Simulation summary

the gas-phase reaction NCCHO → NCCO + H was studied in r2SCAN-D4//PBE0-D3(BJ) (remark: not checked against measurements), where its reaction enthalpy at 298 K equals 353.9 kJ/mol.
Within RPBE on rescaled r2SCAN geometries, an unsupported (111) film with a thickness of 1.24 nm, made of Cu (Fm-3m) (6 atomic layers, with 9 H atoms/nm² adsorbed in an ordered layer on the top face) is found to have a density of states at the Fermi level (per atom of the conductor) of 0.340 states/(eV atom).
O2 on a-SiO2 with 4.1 F per nm² (coverage 0.69 per nm², intact) was studied in HSE06-D3//r2SCAN+rVV10 (remark: not checked against measurements; one small patch, and a learned potential made the glass; the surface is metastable, as it has a lower form), where its adsorption energy (negative if bound) equals -0.15 eV.
The reaction S-S + HF → S-F + H-S of one molecule with one S-S bond in GeS2 in the amorphous state (mean over 3 typical bonds) was studied in rev-vdW-DF2 on r2SCAN+rVV10 geometries (remark: the same calculation in r2SCAN+rVV10 missed its lab check on reaction energies; a learned potential made the glass; many such bonds gave no path), where its reaction energy (from the free gas and the empty glass, negative if favourable) equals 1.08 eV.
Within ωB97M-V//ωB97X-D3(BJ), the gas-phase dissociative ionization e⁻ + NiH(dmap) → NiH + dmap⁺ (rearranged) + 2 e⁻ (dmap: 1-dimethylamino-2-propoxo) (remark: not checked against measurements) is found to have a thermochemical threshold energy at 0 K of 8.38 eV.
Within transition-state theory on optB88-vdW//r2SCAN+rVV10, the reaction [C2H3O2]* + Ru(dmbd)(CO)3 → [C2H3O2]Ru(dmbd)(CO)2* + CO (Ru(dmbd)(CO)3 = tricarbonyl(2,3-dimethylbutadiene)ruthenium) at a full inhibitor layer of acetic acid (bound by AcOH → C2H3O2* + ½ H2; 7.6 per nm²) on clean Ru(0001) (1.57 nm² cell, gas at 10 Pa) (remark: not checked against measurements; an unconfirmed saddle; with estimated vibrations) is found to have a log10 of the net rate per site in s⁻¹, ignoring competing reactions (150 °C) of -24.1, a log10 of the net rate per site in s⁻¹, ignoring competing reactions (250 °C) of -20.0 and a log10 of the net rate per site in s⁻¹, ignoring competing reactions (350 °C) of -17.3.
Within r2SCAN ΔSCF on r2SCAN+rVV10 geometries, a surface Ni atom (bonded to 4 Si, and to 2 Si of the adsorbate; 0.2 Å above the adsorbate-free surface's top heavy atom) beside reacted Si2H6 (split into H4Si2 (on Ni) and 2 × H (on Si)) on bare Pnma-NiSi(010) (shortest cell edge along b) (coverage 0.89 per nm²) (remark: its lab check passed, but had no case like this; the thin slab distorts; the surface is metastable, as it has a lower form; other products may be lower) is found to have a core-level Ni 2p3/2 binding-energy shift (relative to the substrate's own line) of -0.10 eV, an initial-state part of the Ni 2p3/2 shift (relative to the substrate's own line) of -0.11 eV and a final-state (screening) part of the Ni 2p3/2 shift (relative to the substrate's own line) of 0.01 eV.
Within CCSD(T)//ωB97X-D3(BJ), the gas-phase dissociative ionization e⁻ + EtCpH → C6H7⁺ (SMILES [CH2]C1=CC=CC1) + CH3 + 2 e⁻ (parent molecule: 1-ethylcyclopentadiene) is found to have a thermochemical threshold energy at 0 K of 9.94 eV.
Within r2SCAN on HSE06 geometries, the divacancy in diamond cubic Si (charge +1, spin 1/2, about C2h symmetry, nucleus: Si with 3 Si at 2.36 to 2.44 Å, 3.7 Å from the atom with the most spin, mean of 4 alike) (remark: the ground state is unsure; not the lowest state that a search found; the isotropic part lacks core polarization) is found to have an isotropic ²⁹Si hyperfine coupling a of -32.5 MHz and an axial ²⁹Si hyperfine coupling b (A∥ = a + 2b) of 1.50 MHz.
Within HSE06 + Boltzmann transport with a constant mean free path, Nb3S4 (P63/m) (r2SCAN structure) (remark: the same calculation in r2SCAN missed its lab check; the mean Hall coefficient's sign depends on the scattering that is assumed; so anisotropic that a polycrystal's value can lie far from the mean) is found to have an ordinary weak-field Hall coefficient at 295 K (negative if electron-like) (field along a) of 0.967 ×10⁻¹⁰ m³/C, an ordinary weak-field Hall coefficient at 295 K (negative if electron-like) (field along c) of 20.5 ×10⁻¹⁰ m³/C and an ordinary weak-field Hall coefficient at 295 K (negative if electron-like) (averaged over directions) of 7.47 ×10⁻¹⁰ m³/C.
Within DFT (PBEsol), layered hexagonal (held flat) GaN with Sc on 50% of the cation sites (clamped to the wurtzite phase's (0001) plane at 0% biaxial strain, one quasi-random Ga24Sc24N48 cell) (remark: not checked against measurements) is found to have a lattice constant a of 3.380 Å and a lattice constant c of 4.684 Å.
the surface reaction MoO2(CH3)Cl(ads) + H(ads) → MoO2Cl(ads) + CH4(ads) on Mo(110) was studied in r2SCAN+rVV10//rev-vdW-DF2 (remark: this method puts whole depositions too far uphill), where its reaction energy (each species adsorbed separately) equals 0.55 eV.